compound & functional & remark & result \\
\hline
a single Na adatom on Pd(100) & transition-state theory on r2SCAN+rVV10 with PBEsol's prefactor & this method missed its lab check on barriers; the slab's magnetism may be an artefact; only a scale, as the barrier is under 3 kT & single-path hopping rate in the most favourable direction at 400 °C 1.8e+11 s⁻¹ \\
individual In adatom on a bare (-111)-oriented monoclinic ZrO2 substrate & transition-state theory on rev-vdW-DF2 with r2SCAN+rVV10's prefactor & the same calculation in r2SCAN+rVV10 missed its lab check on barriers & single-path hopping rate in the most favourable direction at 25 °C 1.1e+07 s⁻¹; single-path hopping rate in the most favourable direction at 100 °C 1.3e+08 s⁻¹; single-path hopping rate in the most favourable direction at 250 °C 2.1e+09 s⁻¹; single-path hopping rate in the most favourable direction at 400 °C 1e+10 s⁻¹ \\